hybrid DFT (HSE06) gives a regular Si atom (as a self-trapping site) near the interface of monoclinic HfO2(001) on amorphous SiO2 (0.6 Å into the amorphous SiO2 from interface 1, at a site bonded to 4 O) (remark: one site in one model; a metastable level; includes a wider rearrangement of the stack; the carrier is trapped on other atoms nearby; this method missed its lab check) a trap energy above the monoclinic HfO$_2$ valence band, -1/-2 transition of 4.75 eV, a thermodynamic transition level (-1/-2) below the monoclinic HfO$_2$ CBM of 0.93 eV, a (-1/-2) charge transition level above the VBM of amorphous SiO$_2$ of 5.30 eV and an E$_C$ − E$_t$ (-1/-2, a-SiO$_2$) of 2.18 eV.